First-principles data

baddeleyite-type hafnium(IV) oxide, Pb substitutional on Hf, charge +1, spin 1/2, about C1 symmetry, nucleus: O with 3 Hf at 2.05 to 2.13 Å, 2.66 Å from the atom with the most spin | r2SCAN on HSE06 geometries (remark: the sign means little, as η is near 1) | ¹⁷O nuclear quadrupole coupling e²Qq/h 0.77 MHz
alpha-Al2O3 (space group R-3c), Rh on Al's site, charge -1, spin 1/2, about C1 symmetry, nucleus: O with 3 Al at 1.81 to 1.94 Å and 1 Rh at 2.03 Å, 2.03 Å from the atom with the most spin, mean of 2 alike | r2SCAN on HSE06 geometries | ¹⁷O nuclear quadrupole coupling e²Qq/h 2.68 MHz | net unpaired spin inside the atomic Voronoi polyhedron 0.006 electrons